DFT results

Mn-Fe-Al compound Mn2FeAl (space group F-43m), neutral Mn on the Fe site, 32-atom cell, from the pure elements
functional: DFT (PBEsol)
remark: doubtful
formation energy: 0.04 eV

ordered Hf0.25Zr0.75SSe (space group P1), neutral missing Se atom (site 4 of 4), 24-atom cell, from the pure elements
functional: vdW-DF
remark: doubtful: it includes the strain energy of another functional's geometry
formation energy: 3.25 eV

Ca-Ir-Al compound Ca2Ir2Al3 (space group C2/m), neutral Ir on the Al site (next to 3 Al and 3 Ir), 28-atom cell, from the pure elements
functional: SevenNet-0 (machine-learned potential)
formation energy: 0.86 eV

Ga4Al2N5P (space group Cm), neutral Ga on the Al site (next to 4 N), 36-atom cell, from the pure elements
functional: HSE06 hybrid DFT
remark: doubtful: it includes the strain energy of another functional's geometry
formation energy: 1.65 eV

barium gold germanide (BaAuGe) (space group P6_3/mmc), neutral interstitial Ge, 24-atom cell, from the pure elements
functional: r2SCAN meta-GGA
remark: doubtful
formation energy: 0.27 eV

Fe-Co-Pd-Ni compound FeCoPdNi (space group P4mm), neutral missing Pd atom, 32-atom cell, from the pure elements
functional: DFT (PBEsol)
formation energy: 1.62 eV

Pt-Au-Cu compound PtAu2Cu3 (space group C2/m), neutral O interstitial defect, 36-atom cell, from the pure elements
functional: MACE-MPA-0 (machine-learned potential)
formation energy: 0.56 eV

Ta3Ru4Cu (space group Pmmm), neutral Ru vacancy (next to 6 Ru and 8 Ta), 32-atom cell, from the pure elements
functional: DFT (PBEsol)
formation energy: 2.02 eV